First-principles data

Sb4O4(SO4)(OH)2 (Pca21) / r2SCAN+rVV10 / formation energy -1.4 eV/atom